| formula | space group | theory | bulk modulus [GPa] |
|---|---|---|---|
| Nb2CSi | Pmn21 | PET-OMat-S (machine-learned potential) | 165 |
| Sr<sub>2</sub>AlAsO<sub>6</sub> | Fm-3m | PBEsol | 179 |